formula & case & theory & remark & ¹⁴N Fermi contact hyperfine constant [MHz] & ¹⁴N anisotropic hyperfine constant b (A∥ = a + 2b) [MHz] \\
\hline
aluminum nitride & aluminum-site silicon next to aluminum-site yttrium, charge 0, spin 1/2, about C1 symmetry, nucleus: N with 1 Si at 1.81 Å and 3 Al at 1.90 to 1.96 Å, 1.81 Å from the atom with the most spin & r2SCAN on HSE06 geometries & in a test radical the isotropic part was over 25% off the all-electron value & 50.0 & 2.86 \\